Q: What does DFT-r2SCAN give for a neutral vacancy on the nitrogen sublattice in Ba3RuN3 (#176) (28-atom cell)?
A: The average outward displacement of the defect's nearest neighbors is 0.237 Å and the displacement d_max of the most displaced host atom is 0.237 Å.

Task: estimate the DFT-r2SCAN result for a neutral vacancy on the chlorine sublattice in Rb2PdBr4Cl2 (#139) (36-atom cell).
Answer: average outward displacement of the defect's nearest neighbors 0.027 Å and displacement d_max of the most displaced host atom 0.170 Å

Task: estimate the DFT-HSE06 result for a neutral germanium-on-carbon antisite (site 2 of 2) in Ge3Si2C3 (#42) (40-atom cell).
Answer: average outward displacement of the defect's nearest neighbors 0.306 Å and displacement d_max of the most displaced host atom 0.329 Å

Task: estimate the DFT-r2SCAN result for a neutral In-on-Al antisite (site 2 of 4) in In2Al2N3P (Pm) (32-atom cell).
Answer: average outward displacement of the defect's nearest neighbors 0.199 Å and displacement d_max of the most displaced host atom 0.215 Å

Task: estimate the DFT-r2SCAN result for a neutral niobium-on-scandium antisite in ScNbCo4 (#216) (24-atom cell) (remark: doubtful: the cells may be in different spin or electronic states, so their differences needn't come from the stated change).
Answer: average outward displacement of the defect's nearest neighbors -0.016 Å and displacement d_max of the most displaced host atom 0.084 Å

Task: estimate the DFT-r2SCAN result for a neutral vacancy on the tin sublattice in Mg3ZnSn2O8 (#44) (28-atom cell).
Answer: average outward displacement of the defect's nearest neighbors 0.194 Å and displacement d_max of the most displaced host atom 0.241 Å

Task: estimate the DFT-r2SCAN result for a neutral vacancy on the titanium sublattice (site 2 of 2) in Ti6NbMoC4 (#160) (24-atom cell).
Answer: average outward displacement of the defect's nearest neighbors 0.033 Å and displacement d_max of the most displaced host atom 0.090 Å

Task: estimate the DFT-r2SCAN result for a neutral iridium-on-vanadium antisite in TaVMn2Ir2Al2 (#115) (32-atom cell).
Answer: average outward displacement of the defect's nearest neighbors 0.028 Å and displacement d_max of the most displaced host atom 0.068 Å

Task: estimate the DFT-r2SCAN result for a neutral Zr vacancy in Zr2NbSi2 (P4/mbm) (30-atom cell).
Answer: average outward displacement of the defect's nearest neighbors -0.055 Å and displacement d_max of the most displaced host atom 0.117 Å

Task: estimate the DFT-HSE06 result for a neutral vacancy on the indium sublattice in InAl5As6 (#5) (48-atom cell).
Answer: average outward displacement of the defect's nearest neighbors -0.142 Å and displacement d_max of the most displaced host atom 0.143 Å

Task: estimate the r²SCAN+D3(BJ) result for a neutral molybdenum-on-vanadium antisite in V2WMoS8 (#187) (36-atom cell).
Answer: average outward displacement of the defect's nearest neighbors 0.032 Å and displacement d_max of the most displaced host atom 0.034 Å

Q: What does DFT-r2SCAN give for a neutral vacancy on the oxygen sublattice (6-fold site) in Ba2CuWO6 (#139) (30-atom cell)?
A: The average outward displacement of the defect's nearest neighbors is 0.042 Å and the displacement d_max of the most displaced host atom is 0.399 Å.

Task: estimate the DFT-r2SCAN result for a neutral aluminum-on-copper antisite in AgCuAl4 (#156) (24-atom cell).
Answer: average outward displacement of the defect's nearest neighbors 0.028 Å and displacement d_max of the most displaced host atom 0.061 Å

Task: estimate the DFT-r2SCAN result for a neutral vacancy on the sulfur sublattice (next to 4 Zn) in CdZn4S2Te3 (#8) (30-atom cell).
Answer: average outward displacement of the defect's nearest neighbors 0.128 Å and displacement d_max of the most displaced host atom 0.806 Å

Q: What does DFT-r2SCAN give for a neutral Pd-on-Rh antisite (site 2 of 3) in Y4Rh3Pd (P4/mmm) (32-atom cell)?
A: The average outward displacement of the defect's nearest neighbors is 0.029 Å and the displacement d_max of the most displaced host atom is 0.029 Å.

Q: What does DFT-r2SCAN give for a neutral selenium-on-sodium antisite (site 2 of 2) in Na2BeGeSe4 (#82) (32-atom cell)?
A: The average outward displacement of the defect's nearest neighbors is -0.173 Å and the displacement d_max of the most displaced host atom is 0.200 Å.